Calculated properties

Within r²SCAN+rVV10, 2L MoSSe (SMoSe–SeMoS, AbA BcB stacking) (biaxial strain of -2%, stacking sequence read from the bottom up, capital letters denote anions) (remark: not checked against measurements) is found to have an interlayer spacing d (between the facing atomic planes) of 3.346 angstrom, an electrostatic potential difference (vacuum above minus vacuum below) of -28.8 mV, an ω_shear (rigid layers) of 16.6 1/cm, a rigid-layer breathing mode frequency of 30.6 1/cm, a VB1–VB2 splitting at K of 34 meV and a ⟨φ⟩_top − ⟨φ⟩_bottom (layer averages of the electrostatic potential at the atoms) of -26.8 mV.
two GaSe-type In2SSe layers, S-In-In-Se (from the bottom) on Se-In-In-S (from the bottom), AbbA BccB stacked (stacking listed bottom to top, anions in uppercase) was studied in r²SCAN+rVV10 (remark: not checked against measurements), where its interlayer spacing d (between the facing atomic planes) equals 2.974 angstrom, its electrostatic potential difference (vacuum above minus vacuum below) equals 34.2 mV, its ω_shear (rigid layers) equals 15.1 1/cm, its rigid-layer breathing mode frequency equals 24.9 1/cm, its ⟨φ⟩_top − ⟨φ⟩_bottom (layer averages of the electrostatic potential at the atoms) equals 33.0 mV and its sheet density of electrons donated by the lower layer to the upper layer equals -0.31 ×10¹² cm⁻².
a bilayer of BiTeCl (Te-Bi-Cl from the bottom) on BiTeCl (Cl-Bi-Te from the bottom) in AcB CaB stacking (stacking listed bottom to top, anions in uppercase) was studied in LDA (remark: not checked against measurements), where its interlayer spacing d (between the facing atomic planes) equals 2.985 angstrom, its electrostatic potential difference (vacuum above minus vacuum below) equals -54.7 mV, its ω_shear (rigid layers) equals 16.5 1/cm, its rigid-layer breathing mode frequency equals 27.8 1/cm and its ⟨φ⟩_top − ⟨φ⟩_bottom (layer averages of the electrostatic potential at the atoms) equals -55.8 mV.
a bilayer of PtSSe (S-Pt-Se from the bottom) on PtS2 in AbC AcB stacking (sites lettered from the bottom, anions in capitals, strained to a common lattice) was studied in LDA (remark: not checked against measurements), where its interlayer spacing d (between the facing atomic planes) equals 2.576 angstrom, its electrostatic potential difference (vacuum above minus vacuum below) equals 791.5 mV, its ω_shear (rigid layers) equals 22.4 1/cm and its rigid-layer breathing mode frequency equals 34.1 1/cm.
2L WSSe (SeWS–SWSe, AbA BcB stacking) (biaxial strain of -4%, stacking sequence read from the bottom up, capital letters denote anions) was studied in optB86b-vdW (remark: not checked against measurements; sensitive to the choice of valence shells), where its interlayer spacing d (between the facing atomic planes) equals 3.082 angstrom.
Within LDA, a bilayer of H-WSeTe (Se-W-Te from the bottom) on H-WSeTe (Te-W-Se from the bottom) in AbA BaB stacking (sites lettered from the bottom, anions in capitals) (remark: not checked against measurements) is found to have an interlayer spacing d (between the facing atomic planes) of 3.036 angstrom, an ω_shear (rigid layers) of 15.3 1/cm and a rigid-layer breathing mode frequency of 26.9 1/cm.
Within r²SCAN+rVV10, a bilayer of H-MoSTe (S-Mo-Te from the bottom) in AbA BcB stacking (stacking listed bottom to top, anions in uppercase) (remark: rough, as the gap is nearly or fully closed) is found to have an interlayer spacing d (between the facing atomic planes) of 3.269 angstrom, an ω_shear (rigid layers) of 18.3 1/cm and a rigid-layer breathing mode frequency of 29.2 1/cm.
a bilayer of WSiGeN4 (N-Si-N-W-N-Ge-N from the bottom) on MoSi2N4 in AbBcBbA BcCaCcB stacking (sites lettered from the bottom, anions in capitals, strained to a common lattice) was studied in r²SCAN+rVV10 (remark: not checked against measurements), where its interlayer spacing d (between the facing atomic planes) equals 2.987 angstrom, its electrostatic potential difference (vacuum above minus vacuum below) equals -411.4 mV, its ω_shear (rigid layers) equals 17.2 1/cm, its rigid-layer breathing mode frequency equals 30.8 1/cm and its sheet density of electrons donated by the lower layer to the upper layer equals -3.00 ×10¹² cm⁻².
SnSSe/SnS2 heterobilayer (top/bottom) in AbC/AcB stacking, upper layer Se-Sn-S bottom to top (atomic planes listed from the bottom, A/B/C for anions, layers strained to share one in-plane unit cell) was studied in r²SCAN+rVV10 (remark: not checked against measurements), where its interlayer spacing d (between the facing atomic planes) equals 3.116 angstrom, its electrostatic potential difference (vacuum above minus vacuum below) equals -244.4 mV, its ω_shear (rigid layers) equals 17.8 1/cm, its rigid-layer breathing mode frequency equals 29.7 1/cm and its sheet density of electrons donated by the lower layer to the upper layer equals -1.94 ×10¹² cm⁻².
Within r²SCAN+rVV10, SnSSe/ZrS2 heterobilayer (top/bottom) in AbC/AcB stacking, upper layer S-Sn-Se bottom to top (atomic planes listed from the bottom, A/B/C for anions, layers strained to share one in-plane unit cell) (remark: not checked against measurements) is found to have an interlayer spacing d (between the facing atomic planes) of 3.026 angstrom, an electrostatic potential difference (vacuum above minus vacuum below) of 322.5 mV, an ω_shear (rigid layers) of 18.0 1/cm, a rigid-layer breathing mode frequency of 34.3 1/cm and a sheet density of electrons donated by the lower layer to the upper layer of -0.12 ×10¹² cm⁻².
a bilayer of H-WSTe (Te-W-S from the bottom) on H-WSTe (S-W-Te from the bottom) in AbA BaB stacking (stacking listed bottom to top, anions in uppercase) was studied in rev-vdW-DF2 (remark: not checked against measurements; sensitive to the choice of valence shells), where its interlayer spacing d (between the facing atomic planes) equals 3.481 angstrom.
Within rev-vdW-DF2, a bilayer of GaSe-type GaInS2 (S-In-Ga-S from the bottom) on SnSe2 in AbC AbbA stacking (atomic planes listed from the bottom, A/B/C for anions, layers strained to share one in-plane unit cell) (remark: not checked against measurements; sensitive to the choice of valence shells) is found to have an interlayer spacing d (between the facing atomic planes) of 2.985 angstrom.